Calculated properties

With HSE06, we obtain for tetragonal K2Ba3Hf2O5ClF5 (P4/nmm) a theoretical smallest valence-to-conduction band separation at the same k-point of 5.58 eV.
With HSE06, we obtain for rhombohedral Ca3MgS4 (R-3m) a theoretical smallest valence-to-conduction band separation at the same k-point of 4.31 eV.
Calculations on monoclinic BPH (Cm) with HSE06 yield a theoretical smallest valence-to-conduction band separation at the same k-point of 2.97 eV.
Calculations on cubic Cs2InAlF6 (Fm-3m) with r²SCAN yield a theoretical smallest valence-to-conduction band separation at the same k-point of 5.08 eV.
With r2SCANh, we obtain for Ba9As2Se6 (Cmcm) a theoretical smallest valence-to-conduction band separation at the same k-point of 1.74 eV, a theoretical energy gap including spin-orbit interaction of 1.72 eV, a density of 4.75 g/cm³ and a formation energy ΔE_cp relative to the most competing phases of 30 meV per atom.
Calculations on Mg2GaAlAs2Te2 (Pm) with HSE06 yield a theoretical smallest valence-to-conduction band separation at the same k-point of 1.70 eV and a theoretical energy gap including spin-orbit interaction of 1.53 eV.
Calculations on tetragonal PbTcO3 (I4/mcm) with HSE06 yield a theoretical smallest valence-to-conduction band separation at the same k-point of 2.59 eV.
With r2SCAN+U, we obtain for orthorhombic Ba2Bi2O5 (Pbam) a theoretical smallest valence-to-conduction band separation at the same k-point of 1.37 eV.
Calculations on tetragonal NdZnPO (P4/nmm) with HSE06 (remark: 4f levels left out) yield a theoretical smallest valence-to-conduction band separation at the same k-point of 1.71 eV and a theoretical energy gap including spin-orbit interaction of 1.68 eV.
Calculations on rhombohedral BaTa2O3(PO4)2 (R-3m) with HSE06 yield a theoretical smallest valence-to-conduction band separation at the same k-point of 4.35 eV and a theoretical energy gap including spin-orbit interaction of 4.27 eV.
Calculations on tetragonal Na3MoO5 (P4/nmm) with r2SCAN+U yield a theoretical smallest valence-to-conduction band separation at the same k-point of 1.68 eV.
Calculations on monoclinic Na2LiCuMg2Te4 (C2/m) with HSE06 yield a theoretical smallest valence-to-conduction band separation at the same k-point of 2.74 eV and a theoretical energy gap including spin-orbit interaction of 2.49 eV.